{"formula": "HfSnS2Te2", "sg": "P2/m", "case": "sheet, 2 layers", "xc": "r²SCAN+D3(BJ)", "average nearest-neighbour interatomic distance [Å]": 2.658, "distance between the outermost atomic planes [Å]": 10.29, "average interlayer spacing [Å]": 6.547}
{"formula": "HfZrS4", "sg": "C2/c", "case": "free-standing 2D crystal, 2L", "xc": "HSE06+D3", "computed band gap [eV]": 1.97}
{"formula": "CaPtPdAl2", "sg": "P4/nmm", "case": "neutral platinum-on-aluminum antisite (Pt_{Al}) (4-fold site), 30-atom supercell", "xc": "HSE06", "D(E) averaged from about 0.4 eV below to about 0.4 eV above E_F [states/eV per atom]": 0.364}
{"formula": "TaW3S4Se4", "sg": "Cm", "case": "Sb substituting for Se (site 1 of 4), 25% Sb", "xc": "r²SCAN+D3(BJ)", "D(E) averaged from about 0.4 eV below to about 0.4 eV above E_F [states/eV per atom]": 0.229}